Compound & System & Functional & In-In distance [Å] & Shortest In-H distance [Å] \\
\hline
gaseous [(InH3)2]⁻ & doublet, rearranged, anion of: indium trihydride dimer & ωB97X-D3(BJ) & 2.955 & 1.755 \\